DFT results

Calculations on interstitial zinc (Zn(i)) diffusion in titanium monosilicide in Pnma, #62 (axes b < c < a) with r²SCAN yield a Bader charge of Zn (in the lowest state) of -0.69 e, a magnetic moment of Zn (in the lowest state) of 0 μB, a relaxation volume (in the lowest state) of 17.2 Å³, a shortest Zn-Ti distance (in the lowest state) of 2.33 Å and a shortest Zn-Si distance (in the lowest state) of 2.34 Å.

With r²SCAN, we obtain for Zn at an W site in a-Ta40W35Si25 (site average) (remark: a learned potential made the glass) a Bader charge of Zn of -0.21 e, a Bader volume of Zn of 13.3 Å³, a magnetic moment of Zn of 0 μB and a distance from Zn to its nearest atom of 2.44 Å.

Calculations on a pair made of a sodium-for-copper substitution and a zinc-for-copper substitution (Na(Cu)–Zn(Cu)) in cuprite (cuprous oxide) (charge -1, atom: Zn with 2 O at 2.05 Å and 4 Cu at 2.44 to 2.62 Å, part of the defect) with r²SCAN yield a Bader charge of Zn (ground state) of 0.51 e.

With r²SCAN on r²SCAN+rVV10 geometries, we obtain for a surface Zn atom (bonded to 3 O, and to F of the adsorbate; 1.4 Å below the adsorbate-free surface's top heavy atom; one of 2 alike) beside reacted NF3 (split into NO (with O from the slab, on O) and 3 × F (on Zn)) on hydroxylated wurtzite ZnO(0001), with 5.6 bridging OH per nm² (coverage 0.92 per nm²) (remark: the slab has an unscreened polarization field; other products may be lower) a Bader charge of Zn (ground state) of 1.30 e and a Bader charge of Zn (with the core hole, counting its charge) of 1.89 e.

Calculations on an extra Zn atom in amorphous SnO2 (charge +2, mean over cells) with r²SCAN (remark: a learned potential made the glass) yield a Bader charge of Zn (at the transition state of migration) of 1.27 e, a net spin moment (at the transition state of migration) of 0.0 μB, a distance from Zn to its nearest atom (at the transition state of migration) of 1.83 Å and a strain energy of the glass (at the transition state of migration) of 2.73 eV.

Calculations on a sulfur–zinc divacancy (V(S)–V(Zn)) in zinc blende ZnS (charge 0, atom: Zn with 3 S at 2.24 to 2.27 Å, 2.9 Å from the defect) with r²SCAN yield a Bader charge of Zn (ground state) of 0.91 e and a change in the Bader charge of Zn (from the perfect crystal) of -0.03 e.

With r²SCAN, we obtain for a zinc-for-aluminum substitution (Zn(Al)) in Ti2AlN in P63/mmc, #194 a Bader charge of Zn of -1.05 e, a magnetic moment of Zn of 0 μB, a relaxation volume of 0.1 Å³, a shortest Zn-Ti distance of 2.83 Å and a shortest Zn-Al distance of 2.96 Å.

Calculations on a pair made of a zinc-for-aluminum substitution and a vacancy on the nitrogen sublattice (Zn(Al)–V(N)) in aluminum nitride (charge -2, atom: Zn with 3 N at 2.07 to 2.20 Å and 1 Al at 2.62 Å, part of the defect) with r²SCAN (remark: leaves out electrons in basins with no nucleus) yield a Bader charge of Zn (ground state) of 0.44 e.

With r²SCAN, we obtain for interstitially incorporated Zn in amorphous ZrSiO4 (charge state q = +2, lowest-energy site per supercell, averaged over supercells) (remark: a learned potential made the glass) a Bader charge of Zn of 1.37 e and a net spin moment of 0.0 μB.

Calculations on zinc diffusing by the vacancy mechanism in tungsten in Pm-3n, #223 (substitutional on the W site, paired with V_W) with r²SCAN yield a Bader charge of Zn (in the lowest state) of -0.30 e, a magnetic moment of Zn (in the lowest state) of 0 μB, a relaxation volume (in the lowest state) of -9.4 Å³ and a shortest Zn-W distance (in the lowest state) of 2.75 Å.